Calculated properties

ScGa5(BO3)6 (space group P-3) by r2SCAN → crystal density 4.69 g cm⁻³, energy relative to the most stable decomposition products 2 meV/atom, cohesive energy (E_coh) 6.05 eV/atom
S-phase MgCuAl2 by r2SCAN → crystal density 3.63 g cm⁻³, energy relative to the most stable decomposition products -27 meV/atom, cohesive energy (E_coh) 3.39 eV/atom, N(EF) 0.27 per eV per atom
tetragonal Hf1 Ni2 Si2 (space group No. 139) by r2SCAN → crystal density 8.76 g cm⁻³, energy relative to the most stable decomposition products -8 meV/atom, cohesive energy (E_coh) 5.78 eV/atom, N(EF) 0.47 per eV per atom
cubic Cu4 S4 Zr1 (space group No. 215) by r2SCAN+rVV10 → crystal density 4.83 g cm⁻³, energy relative to the most stable decomposition products 79 meV/atom, cohesive energy (E_coh) 4.55 eV/atom
orthorhombic O3 S1 Si2 (space group No. 46) by r2SCAN+rVV10 → crystal density 2.16 g cm⁻³, energy relative to the most stable decomposition products 46 meV/atom, cohesive energy (E_coh) 5.98 eV/atom
monoclinic Ga22 Ir7 Li11 Pt4 (space group No. 12) by r2SCAN → crystal density 10.16 g cm⁻³, energy relative to the most stable decomposition products 6 meV/atom, cohesive energy (E_coh) 4.04 eV/atom, N(EF) 0.35 per eV per atom
NaSrBi (space group P4/nmm) by r2SCAN → crystal density 5.21 g cm⁻³, energy relative to the most stable decomposition products 24 meV/atom, cohesive energy (E_coh) 2.61 eV/atom
Li2CaO2 (space group P-3m1) by BEEF-vdW → crystal density 2.63 g cm⁻³
B2 IrAl (space group Pm-3m) by PBE → crystal density 13.27 g cm⁻³, cohesive energy (E_coh) 6.31 eV/atom, N(EF) 0.21 per eV per atom; vs observed: density = 13.709 g/cm³ (X-ray)
monoclinic Cd4 Ge1 Se6 (space group No. 9) by r2SCAN+rVV10 → crystal density 5.69 g cm⁻³, energy relative to the most stable decomposition products 1 meV/atom, cohesive energy (E_coh) 2.94 eV/atom; vs observed: density = 5.57 g/cm³ (monoclinic, experimental density)
hexagonal BaH2 by r2SCAN → crystal density 4.52 g cm⁻³, energy relative to the most stable decomposition products 20 meV/atom, cohesive energy (E_coh) 2.85 eV/atom; vs observed: BaH2 (Pnma): density = 4.21 g/cm³ (298 K)
orthorhombic Ba1 Cu4 S3 (space group No. 63) by r2SCAN → crystal density 5.57 g cm⁻³, energy relative to the most stable decomposition products 52 meV/atom, cohesive energy (E_coh) 4.05 eV/atom
triclinic ordered ReTe0.75Se1.25 (space group No. 1) by r2SCAN+rVV10 → crystal density 9.12 g cm⁻³, cohesive energy (E_coh) 4.74 eV/atom
rhombohedral ordered Ga0.5Al1.5O3 (space group No. 146) by r2SCAN → crystal density 4.67 g cm⁻³, energy relative to the most stable decomposition products 10 meV/atom, cohesive energy (E_coh) 6.06 eV/atom
tetragonal Ca1 Sc2 Si2 Th1 (space group No. 129) by r2SCAN → crystal density 4.76 g cm⁻³, cohesive energy (E_coh) 4.85 eV/atom, N(EF) 0.534 per eV per atom
Hf3P2 (space group Pnma) by r2SCAN → crystal density 11.08 g cm⁻³, energy relative to the most stable decomposition products -25 meV/atom, cohesive energy (E_coh) 6.43 eV/atom, N(EF) 0.41 per eV per atom; vs observed: density = 11.1 g/cm³ (X-ray)
RbI7 (space group P21/c), no spin by r2SCAN+rVV10 → crystal density 4.54 g cm⁻³, cohesive energy (E_coh) 1.78 eV/atom
Sr2MnFeO6 (space group R3m) by r2SCAN+U → crystal density 5.35 g cm⁻³, energy relative to the most stable decomposition products 13 meV/atom
trigonal Ga3 Pd2 (space group No. 164) by r2SCAN → crystal density 8.64 g cm⁻³, energy relative to the most stable decomposition products -1 meV/atom, cohesive energy (E_coh) 3.88 eV/atom, N(EF) 0.28 per eV per atom
monoclinic Ra1 S1 Se1 (space group No. 12) by r2SCAN+rVV10 → crystal density 5.86 g cm⁻³, energy relative to the most stable decomposition products 48 meV/atom, cohesive energy (E_coh) 4.02 eV/atom
orthorhombic As1 P1 Rh6 Si1 (space group No. 44) by r2SCAN → crystal density 9.53 g cm⁻³, energy relative to the most stable decomposition products 3 meV/atom, cohesive energy (E_coh) 5.55 eV/atom, N(EF) 0.41 per eV per atom
NdNi2As2 (space group P4/nmm) by PBEsol → crystal density 8.48 g cm⁻³, N(EF) 0.35 per eV per atom
cubic In8 O8 Pt1 (space group No. 225) by r2SCAN → crystal density 7.64 g cm⁻³, energy relative to the most stable decomposition products -12 meV/atom, cohesive energy (E_coh) 4.37 eV/atom
cubic Cl6 Cs2 Pb1 (space group No. 225) by r2SCAN+rVV10 → crystal density 4.09 g cm⁻³, energy relative to the most stable decomposition products -67 meV/atom, cohesive energy (E_coh) 3.08 eV/atom